Calculated properties

Within r²SCAN+U, Na2Zn2Ti2O7 [P1, No. 1] is found to have a net magnetization of 0.00 μB/atom.